First-principles data

BaPdSiGe2 (I4mm) by PET-OMAD-S (machine-learned potential) → bulk modulus 77 GPa
La2YScO6 (lanthanum yttrium scandium oxide) (P21/c, monoclinic), biaxially strained by +1.6% in the (001) plane, cell otherwise fixed by DFT-HSE06 → theoretical smallest direct gap 6.054 eV, energy relative to the unstrained cell 7.957 meV/atom, mean in-plane stress, positive in tension 5.721 GPa
Zn6Si2NF (Fm-3m) by DFT-r2SCAN → density 5.494 g/cm³, mean distance to the nearest neighbour 2.226 Å, lattice constant a 8.349 Å, mean distance from the Zn site to its 2 nearest neighbours 2.087 Å
intermetallic Fe3Co3PdNi5 (Pmm2, orthorhombic) by AM05 (remark: doubtful: it includes the strain energy of another functional's geometry) → formation energy 0.0 eV per atom
CaMgMo2N6 (calcium magnesium molybdenum nitride) (P1, triclinic), biaxial ε∥ = +2%, (010) plane by DFT-r2SCAN → longest distance from Ca to its first shell of neighbours 2.624 Å, strain normal to the (010) plane -1.628 %
intermetallic Ir2Pt2Ni3Al7 (P4/mmm, tetragonal) by MS-PBEl → density of states within about 0.4 eV of the Fermi level 0.330 states/eV per atom
LuScSi2 (lutetium scandium silicide) (Amm2, orthorhombic) by r2SCAN+D3(BJ) → formation energy -0.9 eV per atom
Ga2Te5 (gallium telluride) (I4/m, tetragonal), under uniaxial strain of +3% in the [100] direction, other dimensions fixed by DFT (LDA) (remark: doubtful) → hole mass (harmonic mean over directions) 0.432 m_e